polar orthorhombic (Pca21) Hf0.5Zr0.5O2 with Be on 9.38% of the cation sites and compensating vacancies on 4.69% of the O sites (stress-free, one quasi-random Zr15Hf14Be3O61 cell) was studied in r2SCAN+rVV10, where its mean static dielectric constant at fixed strain equals 21.5, its low-frequency dielectric constant along [100], the long axis, at constant strain equals 20.0, its constant-strain static dielectric constant, b-axis component equals 21.5 and its static dielectric constant along the polar c axis at fixed strain equals 23.0.

Within r2SCAN, a nearest-neighbor V_O–C_O pair in monoclinic HfO2 [No. 14] (charge +4, at a 4-fold site of O and a 3-fold site of O, C1 symmetry, atom: the defect's C, with 2 O and 3 Hf as neighbours) is found to have an on-site force constant along the stiffest axis (all other atoms fixed) of 31.3 eV/Å², a self-force constant along the middle principal axis with the rest of the lattice frozen of 10.3 eV/Å² and an on-site force constant along the softest direction (all other atoms fixed) of 8.91 eV/Å².

Mg on Si's site next to N on O's site in alpha-quartz SiO2 [P3221] (charge -1, spin 1, about C1 symmetry) was studied in r2SCAN on HSE06 geometries, where its integrated spin density summed over all Mg sites equals 0.00 electrons, its integrated spin density summed over all N sites equals 1.78 electrons, its integrated spin density summed over all O sites equals 0.20 electrons and its integrated spin density summed over all Si sites equals 0.02 electrons.

Within r2SCAN, a single O2 molecule in an interstitial position in amorphous InGaZnO4 cooled from the melt at 270 K/ps (located by a void, where at net charge 0 it sits as triplet molecular O2, one end forming a 2.57 Å In–O bond and the other O free of metal bonds) (remark: a learned potential made the glass; not checked against measurements, and a related check on crystals missed; one site in one model) is found to have an effective correlation energy U of 0.36 eV.

Within transition-state theory on rev-vdW-DF2//r2SCAN+rVV10, the reaction HfCp(NMe2)3 → C11H22HfN3* + H* (by C-H scission; HfCp(NMe2)3 = (cyclopentadienyl)tris(dimethylamido)hafnium) at a full inhibitor layer of ethanethiol (bound by EtSH → C2H5S* + ½ H2; 6.3 per nm²) on bare Ru(0001) surface (cell footprint 1.57 nm², gas pressure set to 10 Pa) (remark: not checked against measurements; a product has no bond to the surface, and might desorb; an unconfirmed saddle; assumes that the H is carried off; with estimated vibrations) is found to have a log10 of the net rate per site in s⁻¹ at 150 °C, ignoring competing reactions of -33.3, a log10 of the net rate per site in s⁻¹ at 250 °C, ignoring competing reactions of -28.3 and a log10 of the net rate per site in s⁻¹ at 350 °C, ignoring competing reactions of -24.8.

Within r2SCAN, N_Si in Si (charge 0, C3v symmetry, atom: the defect's N, with 3 Si as neighbours) is found to have an on-site force constant along the stiffest axis (all other atoms fixed) of 18.4 eV/Å², a self-force constant along the middle principal axis with the rest of the lattice frozen of 18.0 eV/Å² and an on-site force constant along the softest direction (all other atoms fixed) of 4.98 eV/Å².

A free-standing (110) slab, 1.12 nm thick, of Mo [No. 229] (5 layers of atoms, upper face decorated with ordered fluorine adatoms at an areal density of 7.1 nm⁻²) was studied in r2SCAN, where its N(E_F) per atom of the conductor equals 0.651 states/(eV atom).

Within r2SCAN+rVV10, TiF4 adsorbed on hydroxylated α-Al2O3(0001), with 15.3 bridging OH per nm² (coverage 0.73 per nm², intact) is found to have a shortest adsorbate–surface Ti–O distance of 1.96 Å, a shortest H···F hydrogen-bond distance (surface O-H donor) of 1.76 Å and a largest change in Ti-F bond length on adsorption of 0.116 Å.